compound	symmetry	system	theory	remark	result
SrB₂S₄	P2₁/c	Be_B center, 4e site (0.47, 0.58, 0.57)	r²SCAN with HSE06 band edges	further charges may be stable	zero phonon line (electron capture at charge 0) 3.14 eV; relaxation energy (electron capture at charge 0) 0.51 eV; mean phonon energy (electron capture at charge 0) 46 meV; lower bound on the Huang Rhys factor (electron capture at charge 0) 11.1; classical barrier to nonradiative capture (electron capture at charge 0) 3.39 eV; emission peak if radiative (electron capture at charge 0) 2.63 eV
Ba2VO4	I4/mmm	(001) surface, ending in BaO over VO2	r²SCAN+U	-	surface energy 0.37 J/m2
Al7BN8	Cm	Sb on Al's site, site 4b at 0.34 0.24 0.17	r²SCAN with HSE06 band edges	-	emission width at 300 K (hole capture at charge +1) 0.72 eV
Ruddlesden–Popper Ba₃Zr₂O₇	-	v_Zr center, at the allowed chemical potentials that minimize its formation energy	r²SCAN with HSE06 band edges	further charges may be stable	formation energy with Fermi level at valence band top (charge 0) 5.58 eV; formation energy with Fermi level at valence band top (charge -1) 7.10 eV; formation energy with Fermi level at valence band top (charge -2) 8.59 eV; formation energy with Fermi level at valence band top (charge -3) 9.75 eV; formation energy with Fermi level at valence band top (charge -4) 11.70 eV
titanium trisulfide	P2₁/m	Hᵢ center, at the allowed chemical potentials that minimize its formation energy	r²SCAN+rVV10 with HSE06 band edges	-	formation energy with Fermi level in mid gap 1.36 eV
Zr3O3N2	Cm	(010) surface, ending in Zr3O3N2 over Zr3O3N2	DFT-r2SCAN	-	outer atoms move out from slab middle (N) -0.01 Å
MnP-type nickel monosilicide	Pnma	isolated Co impurity	DFT-r2SCAN	it replaces Ni	heat of solution at saturation 0.02 eV; change of volume -1.1 Å³ per solute atom
greenockite (cadmium sulfide)	-	v_Cd center, at the allowed chemical potentials that minimize its formation energy	r²SCAN+rVV10 with HSE06 band edges	-	formation energy with Fermi level in mid gap 2.27 eV